Computed values

bare (100) face of silicon (asymmetric dimers, p(2×2) periodicity) versus noncrystalline SiO₂ carrying 4.1 OH groups per square nanometre, initial uptake of Si2H6 with no inhibitor, precursor at 10 Pa
functional: transition-state theory on optB88-vdW//r2SCAN+rVV10 (no better than guessing on published processes)
remark: r2SCAN+rVV10 missed its lab check on sticking probabilities; first steps on ideal surfaces, not a film's selectivity; one patch of a glass that a learned potential made; the slab has a lower form; this approach missed its lab check on selectivity
number of orders of magnitude by which the uptake rate on bare Si exceeds that on SiO₂ at 400 °C: 9.0